First-principles data

[HSE] CeSmHo2N4 in P2/m (remark: 4f levels left out): calculated Eg = 0.00 eV
[HSE] Ba4O10Pu3 in I4/mmm: calculated lowest direct bandgap = 3.63 eV
[r²SCAN] Cr7V in I4/mmm: volume dependence of the magnetic moment, ∂ln m/∂ln V = 1.71, modulus of hydrostatic compression = 116 GPa
[r²SCAN] Nb2Ru3Pt3 in Pmmm: first-neighbor distance r(Nb–Ru) = 2.70 Å, first-neighbor distance r(Ru–Pt) = 2.73 Å, shortest Pt–Pt distance = 2.74 Å
[HSE] Fe3CrSb2(PO4)6 in R3: largest magnitude of the magnetisation integrated over one Fe-centred atomic sphere = 4.14 μ_B, largest magnitude of the magnetisation integrated over one Cr-centred atomic sphere = 2.46 μ_B, largest magnitude of the magnetisation integrated over one O-centred atomic sphere = 0.10 μ_B
[r²SCAN] AmLi2O4Si in I-42m: first-neighbor distance r(Si–O) = 1.64 Å, first-neighbor distance r(Li–O) = 2.02 Å, first-neighbor distance r(Am–O) = 2.50 Å
[r2SCAN+rVV10] K8PbTe6 in I-42m: electric field gradient Vzz at K = 0.66 ×10²¹ V/m², K-site field-gradient asymmetry parameter = 0.69, abs(CQ) for K = 0.956 MHz, highest-frequency K NQR line = 0.514 MHz, electric field gradient Vzz at Pb = 13.6 ×10²¹ V/m², Pb-site field-gradient asymmetry parameter = 0.00
[r²SCAN] O6PtSrU in P-31c: energy offset between the first and second valence bands = 0.00 eV
[r²SCAN] CuLa2Zn2 in C2/m: C44 = 22.6 GPa, C55 = 10.9 GPa, C66 = 11.9 GPa, C15 = 0.1 GPa, C25 = 3.2 GPa, C35 = -6.4 GPa
[r²SCAN] Ga5Ti3 in Cmcm: absorption cross section per particle volume (C_abs/V) for a small sphere immersed in water, 400 to 700 nm = 14 μm²/μm³, absorption cross section per particle volume (C_abs/V) for a small sphere immersed in water, 700 to 1350 nm = 5.2 μm²/μm³
[r2SCAN+rVV10] C18H18ClNO in P-1: N 2p orbital occupancy per atom = 3.7, centroid of the occupied N 2p PDOS (E_VBM = 0) = -5.98 eV, Cl 3p orbital occupancy per atom = 5.1, centroid of the occupied Cl 3p PDOS (E_VBM = 0) = -3.42 eV
[r²SCAN] Au2Ca5Ir in Pbam: spectral width of the indefinite-permittivity range = 0.00 eV, mean imaginary part of the interband dielectric function from 800 to 2500 nm = 35
[r2SCAN+rVV10] AgBa2NRh in P4/mmm (remark: metallic, and in good metals electrons carry most of the heat): K/G = 2.13, longitudinal sound velocity vL = 3.94 km/s, transverse wave speed cT = 2.11 km/s, Debye velocity = 2.36 km/s, θ_Debye = 241 K, amorphous limit of the lattice thermal conductivity = 0.53 W/mK
[r2SCAN shifted to the HSE06 gap] AgHg2AsO4 in Pbam: calculated absorption edge offset above Eg = 0.80 eV, photon energy hν at the 10 per micron onset of direct absorption = 3.46 eV, direct-transition absorption coefficient α(589 nm) = 0.18 per μm, η_max of an ideal 0.5 μm thick solar cell (direct transitions only) = 10.0 %
[r2SCAN+U+rVV10] Mn2PdI6 in P-31m: E(VB) − E(VB−1) in the spin channel of the valence-band maximum = 0.00 eV
[r2SCAN + spin-orbit coupling] CoI12Sc7 in R-3: valence-band spin splitting = 0.00 meV, valence-band linear Rashba/Dresselhaus spin-splitting coefficient = 0.00 eV Å, spin-splitting energy ΔE (CB) = 0.00 meV, conduction-band spin-splitting constant α = 0.00 eV Å